Calculated properties

1. Mg substituting for Co at the coincidence interface of Si-terminated CoSi2(111) with Ru(0001), one solute atom per 0.86 nm², matched at 7:13 surface cells, rotated by 5.2°, Ru strained by 2% and 2%: PBEsol (remark: not checked against measurements; an idealized interface, with no sites tried inside the Ru) segregation energy from its most stable form, off the lattice sites beside an empty Co site, in bulk CoSi2 (negative if bound) (most stable site) -2.46 eV